Computed values

Compound; Symmetry; Theory; Result
zinc-blende AlSb (110)/rock-salt MgO (100) interface; -; r²SCAN+rVV10; "work of separation 0.400 J/m²; shortest distance across 1.84 Å; interface dipole 2.20 eV"
cubic Li2Te (111)/cubic Mg2Ge (111) heterojunction; -; r²SCAN+rVV10 with HSE06 band edges; "valence offset (film less substrate) -1.84 eV; conduction offset (film less substrate) 0.660 eV"
In0.4375Ga0.5625As0.5Sb0.5/In0.25Al0.75As0.1875Sb0.8125 on InAs(001); -; HSE06 + spin-orbit coupling; "electron barrier from the first layer into the second 0.945 eV; hole barrier from the first layer into the second 0.101 eV; computed first layer's gap 0.334 eV; computed second layer's gap 1.38 eV"
orthorhombic BaTiO3 (010)/cubic Mg2Ge (111) interface; -; r²SCAN+rVV10; "work of separation 0.993 J/m²; shortest distance across 1.93 Å; interface dipole 0.351 eV"
Fm-3m BaS(100) on Fm-3m BaO(100); -; r²SCAN+rVV10; "work of separation 0.393 J/m²; shortest distance across 2.63 Å; interface dipole 0.630 eV"
TiNi4PtAl2; I4/mmm; r2SCAN; formation energy -0.65 eV/atom
trigonal BaSb2O6 (10-11)/cubic CdTe (110) interface; -; r²SCAN+rVV10; "work of separation 0.364 J/m²; shortest distance across 2.24 Å; interface dipole 0.103 eV"
R-3c AlF3(01-12) on Pbcn MgNb2O6(010); -; r²SCAN+rVV10 with HSE06 band edges; "valence offset (film less substrate) -3.87 eV; conduction offset (film less substrate) 1.70 eV"